DFT results

r²SCAN on r²SCAN+rVV10 geometries predicts that a surface O atom (bonded to 2 La, and to Al of the adsorbate; 0.1 Å below the adsorbate-free surface's top heavy atom; one of 2 alike) beside the adsorbed product of the step O-H* + O-AlMeCl* → (O)2AlCl* + CH4 (earlier: AlMe2Cl monomer binds at O-H and loses Me as CH4) on hydroxylated hexagonal La₂O₃(0001) (10.0 OH/nm²) (adsorbed at an areal density of 0.83/nm²) (remark: one of several forms of this termination; the surface is metastable, as it has a lower form; the product may have lower forms; a little less sure, as it converged slowly) has a net Bader charge of the core-ionized oxygen atom, core-hole charge included of -0.88 e.
r²SCAN molecular dynamics predicts that a recoiling Se atom in WSe₂ (2H phase, CN = 3 (W), 150-atom supercell, T = 0 K, r2SCAN+rVV10 lattice parameters, v₀ ∥ [0.8 -1 0.2 -0.14], 60° from a bond axis, miss distance 1.5 Å to the Se atom 3.0 Å ahead) (remark: not checked against measurements; may be off, as a trajectory didn't conserve energy well; from the kinematics of one head-on collision with a free atom) has a threshold Xe ion energy for any lasting displacement damage of 16.0 eV and an electron beam energy threshold for any lasting displacement damage of 391 keV.
rev-vdW-DF2 predicts that a ferromagnetic Ni(100) slab with one Zr-for-Ni substitution 3.4 Å below the surface (remark: this method missed its lab check on pure metals) has an E_f(Zr_Ni) vs. solid Zr and FM bulk Ni of -0.97 eV and a ΔE_seg (this site minus the equivalent site at 5.2 Å depth) of 0.00 eV.
DD-RSH-CAM gives Ca replacing Si (CaSi) in Si₂CN₄ [Aea2] (remark: the carriers may be the host's own; a charge may not be stable; a further charge may be stable) a highest stable charge state of 4 e.
LAK with a full core hole on r²SCAN geometries gives an O atom (neighbours Ga at 1.86 Å (which has 5 O), Ga at 1.88 Å (5 O), Zn at 2.10 Å (4 O), In at 2.14 Å (6 O)) in amorphous In-Ga-Zn oxide (In:Ga:Zn = 2:1:1) (defect-free, quenched sample 8, 1 eV broadening, energy scale calibrated to ZnO's measured peak) (remark: such values missed their lab check; a learned potential made the glass) an O K-edge absorption onset at a cross section of 0.25 Mb of 533.04 eV, a centroid energy of the O K-edge absorption spectrum between 528 and 548 eV of 538.89 eV, an O K-edge XAS peak position (1st of 2 peaks) of 535.0 eV and an E_peak (O K-edge XAS, 2nd of 2 peaks) of 537.7 eV.
DFT-HSE06 gives a C–C defect pair (Cᵢ–C_Si) in 4H-SiC [P6₃mc] (4H, Si(k) site, q = -1, S = 1/2, approx. Cs symmetry) a net unpaired spin on all carbon atoms combined of 0.78 electrons and a net unpaired spin on all silicon atoms combined of 0.22 electrons.
RPBE predicts that F diffusion along the Σ3 (110) twist grain boundary in bcc W (remark: the same calculation in r2SCAN missed its lab check) has an activation enthalpy of diffusion in the [11̄2] direction, including any defect formation enthalpy of 1.22 eV, an activation enthalpy of diffusion in the [11̄1̄] direction, including any defect formation enthalpy of 1.27 eV, an activation energy difference relative to bulk diffusion, along the easiest direction of 0.08 eV and an activation energy in the easiest direction minus the bulk value, plus the segregation energy of -0.90 eV.
DFT-HSE06 predicts that Mg and Si co-doped wurtzite Al₀.₆₇Sc₀.₃₃N (2.08% and 2.08% of cation sites, respectively) (fully relaxed Al₃₀Sc₁₆SiMgN₄₈ supercell, one special quasi-random structure) (remark: the same calculation in r2SCAN+rVV10 missed its lab check) has a kt2 (electromechanical coupling) of 21.2 %.
DD-PBE0 on HSE06 geometries gives an In–F defect pair (InHf–FO) in monoclinic HfO₂ [P2₁/c] (charge +1, spin 1/2, on the O site with 3 Hf at a mean 2.08 Å, about C1 symmetry, nucleus: O with 2 Hf at 2.04 to 2.10 Å and 1 In at 2.09 Å, 2.81 Å from the atom with the most spin) an isotropic ¹⁷O hyperfine constant A_iso of -4.32 MHz, an electron–nuclear dipolar coupling constant T for ¹⁷O (A∥ = A_iso + 2T) of -5.43 MHz, a ¹⁷O quadrupolar coupling constant CQ of -2.48 MHz and a net unpaired spin inside the atomic Voronoi polyhedron of 0.029 electrons.
DFT-r2SCAN gives a vacancy–B defect pair (VSi–BGe) in zinc-blende Si₀.₅Ge₀.₅ (an ordered alloy, charge -1, C3v symmetry, local vibrational mode: the 3rd highest of 3, 2-fold degenerate, in a phonon gap) (remark: its lab check passed, but had no case like this; the ground state's spin is unsure; a nearby empty level may soften the modes too much; another spin is lower in r2SCAN) a ¹¹B→¹⁰B isotope shift of the harmonic frequency for the defect's B atom of 1.4 cm⁻¹.
r²SCAN+rVV10//rev-vdW-DF2 predicts that SiHF* → SiF* + H* on Si-terminated HfSi(210) (b < c < a) (remark: not checked against measurements) has a ΔE of reaction with adsorbates at infinite separation of 0.42 eV.
HSE06 on r²SCAN geometries predicts that an O atom (neighbours Ga at 1.79 Å (which has 3 O), Ga at 1.82 Å (4 O), Zn at 2.08 Å (5 O); 3.11 Å from the defect) at an O vacancy with one H 2.2 Å away (charge 0; as H on metal; the missing O was bonded to 2 Ga and 1 Zn; the metals nearest to the vacant site are Ga at 1.8 Å, Ga at 2.0 Å, Zn at 2.4 Å, Ga at 3.1 Å and Ga at 3.1 Å) in amorphous GaZnO_x (Ga/Zn = 5/1) (remark: a learned potential made the glass; this form is never the stable one in HSE06) has a spin-up minus spin-down s-electron count in the atomic PAW sphere of 0.002 electrons and a p-orbital spin population in the atom's PAW sphere of 0.059 electrons.
transition-state theory on ωB97M-V//r²SCAN+rVV10 predicts that the reaction S-H* + InMe3 → S-InMe2* + CH4 (first ligand exchange) on zinc-blende ZnS(110), with one H2S for each top Zn, a third of them split into SH and H (1.22 nm² cell) (remark: r2SCAN+rVV10 missed its lab check on barriers) has a log10 of the rate constant in s⁻¹ from the adsorbed state at 100 °C of 7.4, a log10 of the rate constant in s⁻¹ from the adsorbed state at 200 °C of 8.5, a log10 of the rate constant in s⁻¹ from the adsorbed state at 300 °C of 9.3 and a log10 of the rate constant in s⁻¹ from the adsorbed state at 400 °C of 9.8.
r²SCAN+rVV10 predicts that NO adsorbed on the fluorinated wurtzite ZnO(101̄0) surface with a surface F density of 11.9 nm⁻² (molecular adsorbate, areal density 0.75 nm⁻²) (remark: the gap nearly closes, so it's sensitive to the cell and method; the surface is metastable, as it has a lower form) has a shortest adsorbate–surface N–Zn distance of 2.40 Å and a largest change in N-O bond length on adsorption of -0.005 Å.
r²SCAN with semicore states gives an In atom (bonded to 7 O at 2.17 to 2.39 Å) in amorphous In-Ga oxide (In:Ga = 2:1) (defect-free, quenched sample 5) (remark: such values missed their lab check, which had only other elements; a learned potential made the glass) a ¹¹⁵In quadrupolar coupling constant C_Q of 146 MHz.
DFT-r2SCAN predicts that an O atom (bonded to 2 In and 2 Zn; 3.88 Å from the defect) at interstitial H (charge -1; as H on metal; nearest metals Zn at 1.6 Å, In at 2.2 Å, Zn at 2.4 Å, Zn at 3.1 Å and In at 3.3 Å) in amorphous In-Zn oxide (In:Zn = 1:2) (remark: such values missed their lab check; a learned potential made the glass; usually not the lowest form at this charge) has a nuclear quadrupole coupling constant C_Q of ¹⁷O of -1.26 MHz and an EFG tensor asymmetry of 0.60.
DFT-r2SCAN predicts that a Ga atom (bonded to 5 O; to 4 O without the defect; 3.28 Å from the defect) at an O vacancy (charge 0; the missing O was bonded to 1 Ga and 3 Zn; nearest metals Zn at 1.7 Å, Zn at 1.7 Å, Zn at 1.9 Å, Ga at 2.1 Å and Ga at 3.3 Å) in amorphous In-Ga-Zn oxide (In:Ga:Zn = 1:3:6) (remark: not checked against measurements; a learned potential made the glass; with the core hole its sign may differ) has an initial-state Ga 1s binding energy relative to the average for gallium in the defect-free film of 0.22 eV and an initial-state Ga 1s core-level shift (CLS) from the same atom's binding energy in the pristine structure of 0.14 eV.
TASK on r²SCAN geometries gives anatase TiO2 (I41/amd) with Zr on 1.56% of the Ti sites (4.6×10²⁰ cm⁻³) (periodic array of neutral dopants, at the undoped r2SCAN lattice, no spin-orbit coupling) (remark: not checked against measurements) a number of mobile carriers per dopant in the bands of the host of 0.00.
ωB97M-V//ωB97X-D3(BJ) gives gaseous W(CO)5(SMe2) (name: pentacarbonyl(dimethyl sulfide)tungsten) a contribution of tungsten 5d atomic orbitals to the molecular orbital that loses an electron on vertical ionization of 61 %, a contribution of oxygen 2p atomic orbitals to the molecular orbital that loses an electron on vertical ionization of 19 %, a contribution of carbon 2p atomic orbitals to the molecular orbital that loses an electron on vertical ionization of 14 % and an RMS radius of the vertically ionized orbital of 2.0 Å.
PBEsol ΔSCF on r²SCAN+rVV10 geometries predicts that a surface O atom (bonded to Ga and In, and to Ta of the adsorbate; 0.6 Å below the adsorbate-free surface's top heavy atom) beside the adsorbed product of the step O-H* + O-Ta(NMe2)4* → (O)2Ta(NMe2)3* + HNMe2 (earlier: Ta(NMe2)5 binds at O-H and loses NMe2 as HNMe2) on am-InGaZnO₄ with a surface OH concentration of 6.9 per nm² (adsorbed at an areal density of 0.86/nm²) (remark: its lab check passed, but had no case like this; one small patch, and a learned potential made the glass; the surface is metastable, as it has a lower form; the product may have lower forms) has a binding energy Eb of the oxygen 1s level with respect to the vacuum level of the surface without adsorbates (calibrated to one measured line) of 535.56 eV and an O 1s relative binding energy (substrate line set to zero) of 0.91 eV.
DFT-HSE06 gives S on Ge's site next to interstitial H in diamond-cubic Ge [Fd-3m] (at the measured lattice, charge +1, C3v symmetry, local vibrational mode: the highest of 3, mainly a stretch of Ge-H) (remark: the cell may be too small) an ω_harm (64-site cell, 1 k-point) of 2158 cm⁻¹.
r²SCAN on r²SCAN+rVV10 geometries gives reacted C2H2 (inserted into a surface Si-Si bond) on Si(100)-(2×1) with one OH and one H coadsorbed on each dimer in a non-alternating arrangement along the row (adsorbed at an areal density of 0.85/nm²) (remark: the surface is metastable, as it has a lower form; other products may be lower) a ΔVL on adsorption with respect to the adsorbate-free substrate of -0.18 eV.
r²SCAN+rVV10//rev-vdW-DF2 gives the reaction TaBr5* → TaBr4* + Br* on Al-terminated Al3Ta(110) precovered with 7.2 CH3 per nm² (1.4 nm² cell) (remark: the same calculation in rev-vdW-DF2 missed its lab check on clean surfaces' barriers; the layer has a lower arrangement that the search missed; the layer rearranges into a lower form than its reference; no saddle was found on the path; it binds differently on the clean surface) a shift in the gas-referenced energy maximum of the proposed path relative to the clean surface of 2.41 eV.
r²SCAN on HSE06 geometries predicts that a H–B defect pair (Hᵢ–B_N) in h-BN [P6₃/mmc] (at the measured lattice, charge 0, spin 1/2, about Cs symmetry, nucleus: B with 1 H at 1.24 Å and 3 B at 1.59 to 1.69 Å, part of the defect and with the most spin) has a CQ(¹¹B) of -3.58 MHz and a net unpaired spin inside the atomic Voronoi polyhedron of 0.412 electrons.
DFT-r2SCAN predicts that Ir_i in amorphous Ta₃N₅ (energetically preferred site of each cell, arithmetic mean over cells) (remark: not checked against measurements; a learned potential made the glass) has a (3+/+) defect level above the top of the valence band of 1.00 eV.
PBE0-D3(BJ)//ωB97X-D3(BJ) predicts that the reactant complex of the gas-phase abstraction Rh(acac)3 + CH3 → Rh(CH3C(O)CHC(CH2)O)(acac)2 + CH4 (doublet; acac: acetylacetonate) (remark: not checked against measurements) has a relative enthalpy at 298 K (vs. separated reactants) of -9.0 kJ mol⁻¹.
r²SCAN with HSE06 band edges + a polaron self-interaction correction predicts that Mg on Si's site in ZrSiO4 [I41/amd] (remark: the host's gap may be too narrow; the carriers probably lie mostly on the host's atoms) has a (-/2-) defect level above the top of the valence band of 1.69 eV and a (-/2-) defect level below the bottom of the conduction band of 4.75 eV.
HISS gives a vacancy of Ga next to interstitial H in zinc-blende GaAs [F-43m] (net spin 1 μB at charge -1 and 0 μB at charge -2) (remark: such values missed their lab check) a vertical optical emission energy, conduction band to defect, charge -1 before capture of 0.68 eV, an E_opt (vertical), electron photoionization to the conduction band from charge -2 of 1.29 eV, a vertical emission energy for recombination of a valence band hole with the defect in charge state -2 of 0.43 eV and a vertical photoionisation energy for hole release from charge state -1 of 1.04 eV.
PW6B95-D3(BJ)//ωB97X-D3(BJ) gives the reactant complex of the gas-phase ligand exchange Ru(MeCp)2 + Al(CH3)3 → Ru(MeCp)(CH3) + Al(MeCp)(CH3)2 (singlet) (remark: not checked against measurements) a relative enthalpy at 298 K (vs. separated reactants) of -33.4 kJ mol⁻¹.
r²SCAN+rVV10 gives an antipolar o-Hf₀.₅Zr₀.₅O₂ (010) film (Pbca, freestanding, 6 cation layers thick) (hkl for a 10.0 × 5.2 × 5.1 Å cell, Hf/Zr planes alternating, 2 × (O → 2 F) per face per 51 Å²) (remark: not checked against measurements) an average Bader charge per cation in cation layer 1 from the higher-E_vac surface of 2.69 e, an average Bader charge per cation in cation layer 2 from the higher-E_vac surface of 2.67 e, an average Bader charge per cation in cation layer 3 from the higher-E_vac surface of 2.67 e, an average Bader charge per cation in cation layer 4 from the higher-E_vac surface of 2.67 e, an average Bader charge per cation in cation layer 5 from the higher-E_vac surface of 2.67 e and an average Bader charge per cation in cation layer 6 from the higher-E_vac surface of 2.69 e.
harmonic transition-state theory on rev-vdW-DF2 predicts that the step Ru(acac)2(CO)₂* → Ru(acac)(CO)₂* + acac* on an Ru(0001) slab carrying 3.8 preadsorbed NH per nm² (1.59 nm² cell, acac: acetylacetonate) (remark: this method missed its lab check on clean surfaces' barriers; DFT didn't follow the whole path; may be too fast, as any rise to the separated fragments isn't counted) has a 200 °C forward rate constant, log10(k/s⁻¹) of 6.3, a 300 °C forward rate constant, log10(k/s⁻¹) of 7.6 and a 400 °C forward rate constant, log10(k/s⁻¹) of 8.5.
LAK on r²SCAN geometries predicts that a Zn atom (bonded to 4 O at 1.85 to 2.19 Å) in amorphous InZnO_x (In/Zn = 1/3) (defect-free, melt-quenched sample 6) (remark: such values missed their lab check; a learned potential made the glass; the sign means little, as η is near 1) has a ⁶⁷Zn quadrupolar coupling constant C_Q of 29.4 MHz.